Simulation summary

At the SCAN level, RbICl6 (R-3m) shows a volume of 30.4 Å³/atom.
At the r²SCAN level, a neutral vacancy on the Rh sublattice in Nb7Rh (R-3m) (32-atom cell) shows a mean outward shift of the defect site's first shell of neighbours of -0.016 Å and a largest shift of a host atom of 0.131 Å.
According to SCAN, the (110) surface of chalcopyrite AgInSe2 (I-42d) (4.3 Å film) has an electron affinity of 3.93 eV.
According to PBEsol, SrCaZn2Cl8 (I-4) has a computed band gap of 4.37 eV.
At the PBEsol level, Ti3Fe2Ga (1 1 0) (P4/mmm) (6.2 Å film) shows a density of states within about 0.2 eV of the Fermi level of 0.886 states/eV per atom.
At the HSE06 level, a C substitutional on B in TaAlB (C2/c) (1 in 10) shows a density of states within about 0.4 eV of the Fermi level of 0.255 states/eV per atom.
At the r²SCAN level, YPt2Ge (11-20) (P6_3/mmc) (10.8 Å film) shows a density of states within about 0.2 eV of the Fermi level of 0.460 states/eV per atom.
At the optB88-vdW level, K2Pd3Te4 (0 0 1) (Fmmm) (6.7 Å film) shows an ionization potential of 3.66 eV.
At the MS-PBEl level, Ca3Ag2Zn (C2/m) shows a density of states within about 0.4 eV of the Fermi level of 0.675 states/eV per atom.
According to PET-OMat-S (machine-learned potential), Zr4NiGe (I422) has a formation energy of -0.48 eV/atom.
At the LDA level, ordered GeS1.5Se0.25Te0.25 (R3m) (remark: doubtful: it includes the strain energy of another functional's geometry) shows a formation energy of -0.35 eV/atom.
At the PBEsol level, MoPd5CuAg (Fmm2) (remark: doubtful: it relaxed to a cell whose proportions differ from the given one's by over 8%) shows a volume of 14.5 Å³/atom.
At the PBEsol level, Sc3Pd2Ni (10-10) (P-3m1) (7.9 Å film) shows a work function of 3.36 eV.
According to rev-vdW-DF2, Sn2PtS6 (C2/m) has a formation energy of -0.52 eV/atom.
At the r²SCAN level, a neutral vacancy on the O sublattice (site 8 of 10) in Li6CuB4O10 (P1) (42-atom cell) (remark: doubtful) shows a net spin moment of the cell of 2 μB.
According to OFR2, an O substitutional on B in hP16-tungsten triboride (1 in 36) has a density of states within about 0.4 eV of the Fermi level of 0.138 states/eV per atom.
According to PBEsol, Ni substituting for Co (site 1 of 2) in Mn2IrCo2PtAl2 (P-4m2) (1 in 8) has a substitution energy of 0.04 eV.
According to HSE06, Ti3Ga (1 1 1) (Pm-3m) (9.2 Å film) (remark: doubtful: it includes the strain energy of another functional's geometry) has a surface energy of 2.03 J/m2.
According to PBEsol, Sc3Hf3MnTe2 (P-62m) has a lattice constant a of 7.687 Å, a lattice constant c of 3.613 Å, a density of 8.806 g/cm³, a mean distance to the nearest neighbour of 2.788 Å and a mean distance from Te to its 9 nearest neighbours of 2.986 Å.
At the vdW-DF-cx level, a neutral Cu vacancy in CuGaW2O8 (C2/c) (48-atom cell) shows a net spin moment of the cell of 1 μB and a largest spin moment on one atom of 0.279 μB.
At the HSE06 level, a neutral Si interstitial in Mg15Si (P-6m2) (48-atom cell, Si-rich) (remark: doubtful: it includes the strain energy of another functional's geometry) shows a formation energy of 0.70 eV.
At the HSE06 level, MgAuCu2 (I4/mmm) (remark: doubtful: it includes the strain energy of another functional's geometry) shows a formation energy of -0.24 eV/atom.
According to evGW@r2SCAN, Cu2NbVO6 (R3) has a computed band gap of 1.33 eV.
At the r²SCAN level, Cs2TcBr4I2 (1 0 0) (I4/mmm) (7.8 Å film) shows a surface energy of 0.12 J/m2.